Calculated properties

lithium iron fluorosulfate (space group P1̄) was studied in r2SCANh (remark: the magnetic order is undecided), where its maximum on-site magnetic moment equals 3.40 μB, its saturation magnetization equals 0.00 T and its lowest energy among non-FM spin configurations, referenced to FM equals -7 meV per magnetic atom.
Mn₃CoPd₂ (space group P4/mmm) was studied in r2SCAN, where its maximum on-site magnetic moment equals 4.10 μB, its saturation magnetization equals 1.95 T, its magnitude of the spin polarisation of the Fermi-level density of states equals 27 % and its lowest energy among non-FM spin configurations, referenced to FM equals 32 meV per magnetic atom.
MoMnRu₆ (space group P6̄m2) was studied in r2SCAN+rVV10, where its maximum on-site magnetic moment equals 3.22 μB, its saturation magnetization equals 0.14 T, its magnitude of the spin polarisation of the Fermi-level density of states equals 5 % and its lowest energy among non-FM spin configurations, referenced to FM equals 15 meV per magnetic atom.
Ru₂WO₇ (space group P2₁/c) was studied in r2SCAN+rVV10, where its maximum on-site magnetic moment equals 0.86 μB, its saturation magnetization equals 0.00 T and its magnitude of the spin polarisation of the Fermi-level density of states equals 0.00 %.
Within r2SCAN, LaZrO₂ (space group P2₁2₁2) is found to have a maximum on-site magnetic moment of 0.02 μB, a saturation magnetization of 0.01 T and a magnitude of the spin polarisation of the Fermi-level density of states of 10 %.
Within r2SCAN, CmCr₂Si₂C (space group P4/mmm) is found to have a maximum on-site magnetic moment of 6.58 μB, a saturation magnetization of 1.39 T, a magnitude of the spin polarisation of the Fermi-level density of states of 8 % and a lowest energy among non-FM spin configurations, referenced to FM of 9 meV per magnetic atom.
Within r2SCAN+rVV10, CrSiTeO₇ (space group P1̄) (remark: the magnetic order is undecided) is found to have a maximum on-site magnetic moment of 2.27 μB, a saturation magnetization of 0.05 T and a lowest energy among non-FM spin configurations, referenced to FM of -89 meV per magnetic atom.
Fe₆Zn (space group C2/m) was studied in r2SCAN, where its maximum on-site magnetic moment equals 2.78 μB, its saturation magnetization equals 2.16 T, its magnitude of the spin polarisation of the Fermi-level density of states equals 43 % and its lowest energy among non-FM spin configurations, referenced to FM equals 98 meV per magnetic atom.
Cu3RuO4 (space group P-1) was studied in r2SCANh, where its maximum on-site magnetic moment equals 1.14 μB, its saturation magnetization equals 0.00 T and its lowest energy among non-FM spin configurations, referenced to FM equals -7 meV per magnetic atom.
Mn2GaSi (space group C2/m) was studied in r2SCAN (remark: the magnetic order is undecided), where its maximum on-site magnetic moment equals 3.42 μB, its saturation magnetization equals 0.00 T, its magnitude of the spin polarisation of the Fermi-level density of states equals 0.00 % and its lowest energy among non-FM spin configurations, referenced to FM equals -35 meV per magnetic atom.
When CaCuO2 (P4/mmm) is measured, the ordered moment is 0.51 μB (for Cu). Within r2SCAN+U, CaCuO2 (space group I41/amd) is found to have a maximum on-site magnetic moment of 0.66 μB, a saturation magnetization of 0.00 T and a lowest energy among non-FM spin configurations, referenced to FM of -2.5 meV per magnetic atom.
Within r2SCAN, Ca12La3SmO14 (space group P4mm) (remark: 4f moments left out) is found to have a maximum on-site magnetic moment of 0.14 μB, a saturation magnetization of 0.03 T and a magnitude of the spin polarisation of the Fermi-level density of states of 36 %.
Within r2SCAN+U, Mn₂Au₂O₅ (space group P3̄m1) (remark: the magnetic order is undecided) is found to have a maximum on-site magnetic moment of 2.87 μB, a saturation magnetization of 0.16 T, a magnitude of the spin polarisation of the Fermi-level density of states of 23 % and a lowest energy among non-FM spin configurations, referenced to FM of -3 meV per magnetic atom.
Within r2SCAN+rVV10, RuWO₅ (space group C2) is found to have a maximum on-site magnetic moment of 1.08 μB, a saturation magnetization of 0.00 T and a magnitude of the spin polarisation of the Fermi-level density of states of 0.00 %.
Within r2SCAN+rVV10, FeIrGa (space group Pnma) is found to have a maximum on-site magnetic moment of 3.10 μB, a saturation magnetization of 0.96 T, a magnitude of the spin polarisation of the Fermi-level density of states of 29 % and a lowest energy among non-FM spin configurations, referenced to FM of 52 meV per magnetic atom.
Within r2SCAN+rVV10, Mg₂Cr₂S₅ (space group P2/m) (remark: the magnetic order is undecided) is found to have a maximum on-site magnetic moment of 2.80 μB, a saturation magnetization of 0.43 T and a lowest energy among non-FM spin configurations, referenced to FM of 0.0 meV per magnetic atom.